negative NV centre in a diamond crystal under (−0.28, −0.28, +0.14) percent strain; r2SCAN with broken-symmetry determinants; zero-spin state above the triplet 0.29 eV
negatively charged NV center with a back tin atom in cubic SiC strained by (−2%, +2%, 0%); r2SCAN energies of spin-polarised determinants; zero-spin state above the triplet 0.14 eV
NV defect (q = −1) in 3C-SiC with strain components of +2%, +2% and −1%; r2SCAN with broken-symmetry determinants; zero-spin state above the triplet 0.17 eV